## 4H-carborundum, sulfur atom occupying a carbon lattice site neighboring a vanadium atom occupying a silicon lattice site, 4H polytype, charge 0, spin 3/2, on the quasi-cubic site of C and the quasi-cubic site of Si, about Cs symmetry, nucleus: Si with 4 C at 1.81 to 1.91 Å, 3.2 Å from the atom with the most spin, mean of 2 alike
PBEsol on HSE06 geometries results
remark: the isotropic part lacks core polarization
isotropic ²⁹Si hyperfine coupling a: -19.6 MHz
axial ²⁹Si hyperfine coupling b (A∥ = a + 2b): -0.38 MHz

## rutile SnO2 (space group P42/mnm), Ca on Sn's site, charge 0, spin 1, about C2v symmetry, nucleus: Sn with 6 O at 2.00 to 2.09 Å, 3.67 Å from the atom with the most spin, mean of 4 alike
HSE06 results
remark: the isotropic part lacks core polarization
principal ¹¹⁹Sn hyperfine value (smallest in size): 6.67 MHz
principal ¹¹⁹Sn hyperfine value (middle in size): 8.06 MHz
principal ¹¹⁹Sn hyperfine value (largest in size): 8.45 MHz

## cyclo[CCCHCHCH]* on Co/Si-terminated CoSi2(110)
optB88-vdW//rev-vdW-DF2 results
remark: the same calculation in rev-vdW-DF2 missed its lab check; the surface itself rearranges
formation energy (against CH4(g) and H2(g)): 5.32 eV

## a single Si adatom on bare GaAs(110)
r²SCAN+rVV10 results
remark: the adatom is metastable, as it's lower once it enters or rearranges the surface
distance to the nearest As atom (at its lowest site): 2.47 Å
height above the clean surface's outermost atom (at its lowest site): 0.78 Å
Bader charge (at its lowest site): 0.17 e
magnitude of its Hirshfeld spin moment (at its lowest site): 0.00 μB

## the reaction CH3CH(CH3)N* → CH3C(CH3)N* + H* on Ni/Si-terminated NiSi(010) (axes b < a < c)
r²SCAN+rVV10//rev-vdW-DF2 results
remark: the same calculation in rev-vdW-DF2 missed its lab check
activation barrier from the adsorbed reactant: 1.08 eV

## pre-reaction complex of the gas-phase protolysis IrCl3 + (CH3)3CNH2 → Ir((CH3)3CNH)Cl2 + HCl, triplet
PW6B95-D3(BJ)//ωB97X-D3(BJ) results
remark: not checked against measurements; strong spin-orbit coupling is left out
enthalpy at 298 K relative to the separated reactants: -185.0 kJ/mol

## As2Se3 with an amorphous structure, one NH3 molecule
rev-vdW-DF2 on r²SCAN+rVV10 geometries results
remark: not checked against measurements; a learned potential made the glass; in some cells one of the path's saddles is unconfirmed, so the barrier may be too low, or a lower path may be missing, or counted from a lower form of the glass
barrier to diffusion (highest point of the easiest path through the glass, relative to the lowest site, median over 5 cells): 0.87 eV

## amorphous In-Ga-Zn oxide (In:Ga:Zn = 2:3:1), O atom (bonded to 1 In, 2 Ga and 1 Zn; 2.96 Å from the defect) at an O vacancy (charge 0; the missing O was bonded to 1 In and 2 Ga; nearest metals Ga at 1.7 Å, Ga at 1.8 Å, In at 2.6 Å, In at 3.2 Å and Zn at 3.5 Å)
r2SCAN results
remark: such values missed their lab check; a learned potential made the glass
quadrupole coupling C_Q of ¹⁷O: 3.07 MHz
field-gradient asymmetry η: 0.64

## vacuum-separated ZrO2 (100) slab containing 6 cation planes and constructed from the non-centrosymmetric orthorhombic structure (space group Pca2_1), polar axis c, 1×2 cell, bare, doped with 2 Nd for Zr and 1 O vacancy per 51 Å² cell, dopants in the second cation layer
r²SCAN+rVV10 results
remark: not checked against measurements
solution energy (taking up hexagonal Nd2O3 and giving off monoclinic ZrO2): 0.656 eV per Nd
change on doping in the vacuum-level step (face near the dopants minus far face): -0.67 eV

## cubic ordered Mg0.25Zn0.75Se (space group No. 215), iridium atom occupying a zinc lattice site (Ir_Zn), an ordered alloy
DD-RSH-CAM results
highest stable charge: 2 e
lowest stable charge: -1 e

## amorphous InZnO_x (In/Zn = 5/1), In atom (bonded to 6 O; 3.62 Å from the defect) at an O vacancy (charge +2; the missing O was bonded to 4 In; nearest metals In at 2.1 Å, In at 2.4 Å, In at 2.6 Å, In at 3.1 Å and In at 3.1 Å)
HSE06 on r²SCAN geometries results
remark: such values missed their lab check, which had only other elements; a learned potential made the glass
quadrupole coupling C_Q of ¹¹⁵In: -242 MHz

## bare Mo(110), Si atom (bonded to O and 3 C) of intact adsorbed SiMe3(OH), coverage 0.89 per nm²
r²SCAN ΔSCF on r²SCAN+rVV10 geometries results
remark: not checked against measurements
initial-state part of the Si 2p3/2 shift (relative to Si bonded to O and 3 C in gaseous SiMe3(OH), after adding the adsorbate-free surface's work function): 1.59 eV